Calculated properties

monoclinic Cs3NaTi2Cl9 [C2/m, No. 12] | r2SCAN+U+rVV10 | mean net atomic charge of Cs from Bader analysis 0.87 e | mean net atomic charge of Na from Bader analysis 0.88 e | mean net atomic charge of Ti from Bader analysis 1.76 e | mean net atomic charge of Cl from Bader analysis -0.78 e
tetragonal Ni2MnGe [P4/mmm, No. 123] | DFT-r2SCAN | mean net atomic charge of Ni from Bader analysis -0.28 e | mean net atomic charge of Mn from Bader analysis 0.71 e | mean net atomic charge of Ge from Bader analysis -0.14 e
triclinic C16H14CuIN2S3 [P-1, No. 2] | r2SCAN+rVV10 | mean net atomic charge of N from Bader analysis -1.33 e | mean net atomic charge of H from Bader analysis 0.08 e | mean net atomic charge of Cu from Bader analysis 0.57 e | mean net atomic charge of C from Bader analysis 0.06 e | mean net atomic charge of S from Bader analysis 0.19 e | mean net atomic charge of I from Bader analysis -0.57 e
tetragonal ZrNbTc2 [P4/mmm, No. 123] | DFT-r2SCAN | mean net atomic charge of Zr from Bader analysis 1.37 e | mean net atomic charge of Nb from Bader analysis 0.98 e | mean net atomic charge of Tc from Bader analysis -1.17 e
orthorhombic BaGa2O4 [Ama2, No. 40] | DFT-r2SCAN | mean net atomic charge of Ba from Bader analysis 1.64 e | mean net atomic charge of Ga from Bader analysis 1.91 e | mean net atomic charge of O from Bader analysis -1.37 e
orthorhombic Ti2O3 [Immm, No. 71] | r2SCAN+U | mean net atomic charge of Ti from Bader analysis 2.03 e | mean net atomic charge of O from Bader analysis -1.36 e
tetragonal Nb2Pd9Te [P4/mmm, No. 123] | DFT-r2SCAN | mean net atomic charge of Nb from Bader analysis 1.52 e | mean net atomic charge of Pd from Bader analysis -0.34 e | mean net atomic charge of Te from Bader analysis 0.01 e
monoclinic CaGa2S4 [P21/c, No. 14] | DFT-r2SCAN | mean net atomic charge of Ca from Bader analysis 1.58 e | mean net atomic charge of Ga from Bader analysis 1.33 e | mean net atomic charge of S from Bader analysis -1.06 e